DFT-r2SCAN predicts that ZnNi2Sb [Fm-3m] has a D_calc of 9.281 g/cc, an average nearest-neighbor distance of 2.606 Å, an a of 6.018 Å and a mean bond length between the Zn site and its 8 nearest neighbours of 2.606 Å. PET-OMat-S (machine-learned potential) predicts that Ba₄PI₂Br₃ [Cm, no. 8] (remark: doubtful: the cell and its end members may not have kept one structure) has an alloy formation enthalpy from the C2/m parent compounds Ba₄PI₅ and Ba₄PBr₅ of 7.611 meV per atom. GW (G₀W₀@r2SCAN) gives GaAuI₄ [I4̄, no. 82] a calculated minimum vertical band gap of 3.432 eV. DFT (LDA) predicts that K3GeSe3 [C2/m] (-1.2% biaxial strain in the (010) plane) has a ΔE vs. the undeformed cell of 1.355 meV per atom and an avg. in-plane stress (+ = tension) of -0.648 GPa.